Simulation summary

Crystal & Method & Remark & Segregation energy from the same defect in bulk TiN (negative if bound) [eV] \\
\hline
diffusion of the pair of substitutional O and a vacancy on N sites along the Σ3 (111)[1-10] symmetric tilt grain boundary in rock-salt TiN & r²SCAN & not checked against measurements & -0.22 \\